Computed values

crystal & case & functional & remark & quadrupole coupling C_Q of ⁶⁷Zn [MHz] \\
\hline
amorphous InGaZnO4 (cooled at 270 K/ps) & Zn atom (bonded to 4 O; to 5 O without the defect; 2.57 Å from the defect) at interstitial H (charge -1; as a hydroxyl; nearest metals Ga at 2.4 Å, In at 2.5 Å, Zn at 2.6 Å, In at 2.7 Å and Zn at 2.7 Å) & LAK on r2SCAN geometries & such values missed their lab check; a learned potential made the glass; it may ionize in a larger cell; metals trap two of the electrons, and in HSE06 such forms are almost never as stable as charge +1; includes a lasting rearrangement of the glass & 38.5 \\